When Ca4 Ge1 S3 Te2 [C2] is calculated with PET-OMAD-S (machine-learned potential), the highest zone-centre vibration of the computed cell is 263.6 cm⁻¹ and the energy of mixing from Ca4GeS5 and Ca4GeTe5 in the I4 structure is 59.82 meV/atom.